DFT results

formula & symmetry & method & result \\
\hline
FeNi15Ge4 & P4/mmm & DFT-r2SCAN & site moments (Fe) 3.25 μB \\
Sr3Mn2O6 & R-3c & r²SCAN+U & site moments (O) 0.04 μB \\
FeCr2IrO8 & Cmmm & r²SCAN+U & site moments (Fe) 3.90 μB; site moments (Cr) -1.88 μB; site moments (Ir) 0.46 μB \\
Hf3VFe4 & P4/mmm & DFT-r2SCAN & site moments (V) -1.69 μB \\
Fe4Rh4Pt5 & I4/m & DFT-r2SCAN & site moments (Fe) 3.42 μB; site moments (Rh) 0.78 μB \\
Tl2PaBr4F2 & C2/m & r²SCAN+rVV10 & site moments (Pa) 0.76 μB \\
NaPtPuO6 & P-31c & DFT-r2SCAN & site moments (Pt) -0.03 μB; site moments (Pu) 1.27 μB; site moments (O) -0.08 μB \\
Tl2Pb2NpO6 & C2/m & r²SCAN+U & site moments (Np) 1.03 μB \\
TlCuFeF6 & C2 & r²SCAN+U & site moments (Cu) -0.77 μB; site moments (Fe) 4.03 μB \\
C6H6Br2Cl2CuN4 & P2_1/c & r²SCAN+rVV10 & site moments (Cu) 0.63 μB; site moments (Cl) 0.09 μB \\
K2MgPuS4 & P2/m & DFT-r2SCAN & site moments (Pu) 4.04 μB \\
Ag3Mn3TiS8 & R-3m & DFT-r2SCAN & site moments (Ag) -0.05 μB; site moments (Mn) 3.85 μB; site moments (Ti) 0.21 μB \\